Calculated properties

Calculations on the band of the symmetric Si-O stretch of O bonded to C and Si (mixed with the symmetric Si-O stretch of O bonded to two Si; motion of the slab's own bonds; one mode per cell) at the reacting site after the step O-H* + Si(nPr)(OMe)3 → O-Si(OMe)3* + C3H8 on OH-terminated amorphous SiO2 (4.1 OH nm⁻²) (in-plane cell area of 1.5 nm²) with PBEsol (remark: one small patch, and a learned potential made the glass; the product may have lower forms) yield an avg. bond length (stretching bonds) of 1.635 Å. Calculations on an O atom (bonded to H and C, and to Hf of the surface; donating an H bond to O) of intact adsorbed tBuOH on hydroxylated monoclinic HfO2(-111), with 2.3 terminal OH and 2.3 bridging OH per nm² (coverage 0.76 per nm²) with r2SCAN ΔSCF on r2SCAN+rVV10 geometries (remark: its lab check passed, but had no case like this) yield an EB(O 1s) (adsorbate-free surface E_vac = 0, calibrated to one experimental line) of 537.47 eV, an O 1s BE shift from the substrate signal of 2.27 eV, an initial-state contribution to the substrate-referenced oxygen 1s binding-energy shift of 1.04 eV and a relaxation contribution to the O 1s chemical shift with respect to the substrate peak of 1.23 eV. Calculations on wurtzite ZnS with Mg on 41.7% of the cation sites (stress-free, one quasi-random Zn28Mg20S48 cell, single domain) with r2SCAN+rVV10 (remark: not checked against measurements) yield a 33 component of the piezoelectric strain tensor d of 5.5 pm/V, a 31 component of the piezoelectric strain tensor d of -2.9 pm/V, a 15 component of the piezoelectric strain tensor d of -7.5 pm/V and an effective d33,f of a film clamped by its substrate, along c of 3.31 pm/V. Calculations on a Ga atom (bonded to 5 O; to 4 O without the defect; 2.54 Å from the defect) at interstitial H (charge -1; as a hydroxyl; nearest metals Zn at 2.5 Å, Ga at 2.5 Å, Zn at 2.6 Å, Ga at 2.7 Å and Zn at 2.8 Å) in amorphous mixed oxide of indium, gallium and zinc in the atomic proportions 1:1:2 with r²SCAN (remark: not checked against measurements; a learned potential made the glass; metals trap two of the electrons, and in HSE06 such forms are almost never as stable as charge +1; includes a lasting rearrangement of the glass; without the cell's charged background, about 0.2 eV higher per unit of positive charge; with the core hole its sign may differ) yield a ΔEB(Ga 1s, initial state) with respect to the pristine-film Ga average of -0.18 eV and a ΔEB(Ga 1s, initial state) with respect to the same site in the defect-free cell of -0.20 eV. With r2SCAN+rVV10, we obtain for a surface Ga atom (bonded to 4 O; 0.1 Å below the adsorbate-free surface's top heavy atom; one of 2 alike) beside reacted SiHMe3 (split into C3H9Si (on O) and H (on Ga)) on bare β-Ga2O3(010) (coverage 0.73 per nm²) (remark: the surface is metastable, as it has a lower form; other products may be lower) a d_min(Ga–O) of 1.79 Å and a largest bonded Ga–O distance of 1.97 Å. With HSE06, we obtain for C_O with added H near the a-SiO2/a-InGaZnO4 interface (2.2 Å from interface 2 on the amorphous InGaZnO4 side) (remark: one site in one model; a metastable level; the glass itself may hold the carrier; this method missed its lab check) a 0/-1 CTL referenced to the VBM of amorphous InGaZnO4 of 2.24 eV. Calculations on a single W adatom on Ta(110) with Zn in a quarter of its top layer with transition-state theory on RPBE with r2SCAN+rVV10's prefactor (remark: not checked against measurements; the added element's arrangement is assumed) yield a hop frequency per pathway in the easiest direction at 25 °C of 3.7e-10 s⁻¹, a hop frequency per pathway in the easiest direction at 100 °C of 9.7e-06 s⁻¹, a hop frequency per pathway in the easiest direction at 250 °C of 1.1 s⁻¹ and a hop frequency per pathway in the easiest direction at 400 °C of 650 s⁻¹. Calculations on an O atom (neighbours Ga at 1.83 Å (which has 4 O), In at 1.99 Å (4 O), Zn at 2.04 Å (4 O); 2.85 Å from the defect) at an O vacancy (charge 0; the missing O was bonded to 2 In and 1 Zn; nearest metals In at 1.8 Å, Zn at 2.1 Å, In at 2.5 Å, Ga at 3.1 Å and Ga at 3.6 Å) in amorphous InGaZnO4 of low density (5.24 g/cm³) with r2SCAN with half a core hole (remark: such values missed their lab check; a learned potential made the glass) yield an O K-edge NEXAFS onset shift referenced to the same atom without the defect of -0.69 eV and an O K-edge XAS centroid shift vs. the same atom in the defect-free structure of -0.10 eV. Calculations on a Mo atom (in ClMoO2; bonded to 2 O and Cl, and to O of the surface) of reacted MoO2Cl2 (split into ClMoO2 (on O and Y) and Cl (on Y)) on fluorinated bixbyite Y2O3(111), with 3.1 bridging F per nm² (coverage 0.52 per nm²) with PBEsol ΔSCF on r2SCAN+rVV10 geometries (remark: not checked against measurements; other products may be lower; less sure, as electrons probably drifted into a level that the hole pulls down; less sure for a transition metal in a compound) yield an EB(Mo 3d5/2) − EB(Mo 3d5/2, Mo bonded to 2 O and 2 Cl in MoO2Cl2 gas) of -2.21 eV. With ωB97M-V/SMD//B3LYP-D4, we obtain for H3O⁺-assisted cleavage of the In–N bond by HF in water for the InCl2(H2O)-NHIn(OH)2(H2O) cluster model of InN (reactants plus 3 explicit H2O, preformed etchant complex conc. 1 M, incoming group attaches to the metal first) (remark: this method missed its lab check; a structure keeps a stray imaginary mode; includes the metal's uptake of water; the metal may hold too few waters; forms with a further bridge, which can be much lower, were left out) a ΔE_elec of the product complex vs. separated reactants of -213.6 kJ/mol. With B3LYP-D4/C-PCM, we obtain for TS1 for aqueous H2SO5 oxidation of the Si-Si bond in the silicon cluster SiH2F-SiH3 (3 further explicit waters, etchant at 1 mol/L, its parts already together, multistep oxidation; at this point: Si-O forms and H transfer) a Si–Si distance to the leaving group of 2.359 Å, an absolute value of the imaginary frequency of 111 cm^-1, a Si···O distance for the bond being formed of 1.881 Å and an entering group–reaction centre–leaving group angle of 95 deg. With optB88-vdW//rev-vdW-DF2, we obtain for CH2C* → CHC* + H* on η2-CuAl(001) (Al/Cu-terminated, axis convention b < c < a) (remark: the same calculation in rev-vdW-DF2 missed its lab check) a transition-state energy relative to the adsorbed reactant of 1.10 eV. With binary-encounter-Bethe (BEB) theory on G0W0 levels//ωB97X-D3(BJ), we obtain for gaseous Ga(NEtMe)3 (name: tris(ethylmethylamido)gallium) (remark: not checked against measurements) a k_ion (Maxwellian electrons, kBT = 2 eV) of 1.4e-15 m³/s, a k_ion (Maxwellian electrons, kBT = 3 eV) of 9.1e-15 m³/s, a k_ion (Maxwellian electrons, kBT = 5 eV) of 5.3e-14 m³/s and a k_ion (Maxwellian electrons, kBT = 10 eV) of 2.7e-13 m³/s. With PBEsol, we obtain for the band of the Ga-N stretch of N bonded to three Ga and Hf (mixed with the antisymmetric Hf-N stretch of N bonded to three Ga and Hf; symmetric Ga-N stretch of N bonded to three Ga and Hf; the lower in wavenumber of 2 such; one mode per cell) at the reacting site after the step HfCl4 → HfCl3* + Cl* on bare GaN(10-10) (1.0 nm² cell) (remark: the product may have lower forms) an avg. bond length (stretching bonds) of 2.011 Å. Calculations on an O atom (bonded to 4 In; 3.16 Å from the defect) at an O vacancy (charge +2; the missing O was bonded to 3 In; nearest metals In at 2.3 Å, In at 2.4 Å, In at 2.8 Å, In at 3.6 Å and In at 3.6 Å) in amorphous mixed oxide of indium, gallium and zinc in the atomic proportions 4:1:1 with r²SCAN (remark: such values missed their lab check; a learned potential made the glass; includes a lasting rearrangement of the glass) yield a ¹⁷O quadrupole coupling constant (C_Q) of 2.30 MHz and an asymmetry parameter of the nuclear quadrupole interaction of 0.75. Calculations on an O vacancy holding one H in amorphous In-Hf-Zn oxide (In:Hf:Zn = 3:1:2) (mean over sites) with HSE06 (relaxed in HSE06) (remark: a learned potential made the glass; not checked against measurements) yield a H incorporation energy per atom in the vacancy, referenced to H2 gas, charge 0 when empty and +1 when filled, Fermi level at the CBM (negative is favorable) of -0.29 eV and a H incorporation energy per atom in the vacancy, referenced to H2 gas, charge +2 when empty and +1 when filled, Fermi level at the CBM (negative is favorable) of -0.47 eV. Calculations on Ta(NtBu)(NEt2)3 adsorbed on bare Pd(111) (molecular adsorption, coverage 0.61 nm⁻²) with r2SCAN+rVV10 (remark: this method missed its lab check) yield an Ead (negative values indicate attraction to the surface) of -3.11 eV. With HISS, we obtain for the W–H complex (W_Hf–H_i) in ordered Hf0.5Zr0.5O2 (space group Pc) (overall spin moment 1 μB when the defect charge is 0, 2 μB when it is -1, metastable arrangement when it is -1) (remark: one vibration describes it poorly; such values missed their lab check) a dimensionless Huang–Rhys coupling constant S for the defect relaxing in charge state 0 from its charge -1 geometry of 41, an effective vibrational quantum ħΩ at charge 0 along the generalized coordinate Q between charge states 0 and -1 of 36 meV, a dimensionless Huang–Rhys coupling constant S for the defect relaxing in charge state -1 from its charge 0 geometry of 65 and an effective vibrational quantum ħΩ at charge -1 along the generalized coordinate Q between charge states 0 and -1 of 24 meV. Calculations on one Ge adatom on adsorbate-free wurtzite ZnO(10-10) with rev-vdW-DF2 (remark: the same calculation in r2SCAN+rVV10 missed its lab check on barriers; the adatom is metastable, as it's lower once it enters or rearranges the surface) yield an Ed (hopping, easiest direction) of 0.160 eV and a hopping diffusion barrier along the second easiest direction of 1.442 eV. Calculations on the transition state of the gas-phase protolysis Ni(CH2CHCH2)2 + CH3C(O)OH → Ni(CH2CHCH2)(CH3C(O)O) + CH3CHCH2 (singlet pathway) with ωB97X-D3(BJ) yield an incipient H–C bond distance of 1.39 Å and a Mayer bond order (MBO) of the H–C bond being formed of 0.47. With r2SCAN+rVV10, we obtain for a C atom (in C5H7O2; bonded to 3 H and C; one of 2 alike) of reacted acetylacetone (enol) (split into C5H7O2 (on Zr) and H (on O)) on hydroxylated m-ZrO2(001) slab with 7.5 bridge-bonded OH per nm² of surface (θ = 0.93 nm⁻²) (remark: other products may be lower) a C–H bond length of 1.09 Å, a bond length d(C-C) of 1.50 Å and a vertical distance above the highest heavy atom of the adsorbate-free surface of 2.3 Å. With r2SCAN+rVV10 with HSE06 band edges, we obtain for Li on Ge's site in Ge4SeS3 (space group P-1) (an ordered alloy, on the 2i site with 3 S neighbours at a mean 2.44 Å) (remark: this method missed its lab check) a maximum stable charge state of 0.00 e and a lower end of the stable charge-state range of -1 e. With HSE06, we obtain for the Zn–Ni complex (Zn_Si–Ni_i) in silicon-I (charge 0, spin 1, about C3v symmetry, nucleus: Si with 4 Si at 2.34 to 2.37 Å and 1 Ni at 2.59 Å, 2.59 Å from the atom with the most spin, mean of 3 alike) (remark: the ground state is unsure; the isotropic part lacks core polarization) a Si-29 contact hyperfine constant of 4.12 MHz and a b(²⁹Si) (A∥ = a + 2b) of 0.86 MHz. Calculations on H3PO4-assisted hydrolysis of the Si–Ge bond in the SiGe cluster model SiH2(OH)-GeH3 in aqueous solution (3 more waters included explicitly, 1 mol dm⁻³ etchant, proceeds directly with no adduct) with ωB97M-V/SMD//B3LYP-D4 (remark: this method missed its lab check; in ωB97M-V/SMD it lies below a neighboring minimum, so is no barrier from that side) yield a free energy of the hydrogen-transfer transition state TS2 with respect to the isolated reactants at 25 °C of 66.7 kJ/mol. With RPBE on r2SCAN geometries, we obtain for Co on Ti's site in TiSi2 (space group Cmcm) (rich limits set by the pure elements or spontaneous vacancies, ignoring other compounds) (remark: not checked against measurements) a solution energy of Co under Ti-rich conditions, relative to bulk Co of 2.02 eV and a solution energy of Co under Si-rich conditions, relative to bulk Co of 0.64 eV. Calculations on Sn(N(CH3)2)4 + Si2H6 → Sn(N(CH3)2)3(SiH3) + SiH3N(CH3)2 (silylation, gas phase) with PW6B95-D3(BJ)//ωB97X-D3(BJ) (remark: not checked against measurements) yield a ΔH‡ (298 K, singlet path, vs. separated reactants) of 61.2 kJ/mol. With HSE06 ΔSCF on r2SCAN geometries, we obtain for B on Al's site next to Hf on Al's site in wurtzite AlN (space group P63mc) (charge -1, atom: N with 1 B at 1.67 Å, 2 Al at 1.89 Å and 1 Hf at 2.07 Å, 1.7 Å from the defect) (remark: such values missed their lab check; the ground state's spin is unsure) a N 1s core-level shift relative to the perfect crystal of -0.47 eV. Calculations on B on Si's site next to P on Si's site in β-Si3N4 (space group P63/m) (charge +1, C1 symmetry, atom: the defect's B, with 4 N as neighbours) with r²SCAN (remark: the defect has a further local mode, which wasn't calculated) yield a highest local vibrational mode (LVM) frequency with only this atom allowed to move of 782 cm^-1, a ν̃_E (intermediate-stiffness axis, all other atoms fixed) of 685 cm^-1 and an Einstein-oscillator wavenumber ν̃_E for one atom vibrating along its axis of smallest force constant in an otherwise rigid lattice of 512 cm^-1. With rev-vdW-DF2, we obtain for the reaction Ir(acac)(CO)2* → Ir(acac)(CO)* + CO* on Ir(111) precovered with 5.6 NH per nm² (1.61 nm² cell, acac: acetylacetonate) (remark: this method missed its lab check on clean surfaces' barriers; the layer has a lower arrangement that the search missed; the search may have missed a lower arrangement of the layer) a transition-state energy relative to the adsorbed reactant of 0.77 eV, an energy of the activated complex relative to the reactant in the gas phase of -1.62 eV and a TS energy shift, covered minus clean surface, gas-referenced of 0.95 eV. With BEEF-vdW on rev-vdW-DF2 geometries, we obtain for an ordered monolayer of the thiol C8H18S (R-SH → RS* + ½ H2, R = octyl) on bare θ-TaN(0001), ending in Ta (packing density 5.38 molecules/nm², 2 per supercell) (remark: not checked against measurements) a work function of the bare surface of 5.25 eV. Calculations on an O atom (bonded to C, and to Si of the surface) of intact adsorbed HCOOH on bare Si0.5Ge0.5(100) in the p(2×2) buckled-dimer reconstruction (θ = 0.82 nm⁻²) with r2SCAN ΔSCF on r2SCAN+rVV10 geometries (remark: not checked against measurements; one random arrangement of the alloy) yield an O 1s CLS in the initial-state approximation, relative to O bonded to C in isolated HCOOH molecules of 2.95 eV. With r2SCAN+rVV10//rev-vdW-DF2, we obtain for the reaction Ru(EtCp)2* → Ru(cyclo[C(CH2CH2)CHCHCHCH])(EtCp)* + H* on Al/Ru-terminated RuAl(110) (remark: this method puts whole depositions too far uphill; an adsorbate's ring lies on the surface, and has nearly left its metal; the slab's lower magnetic state isn't used) a reaction energy for separately adsorbed reactants and products of -1.72 eV.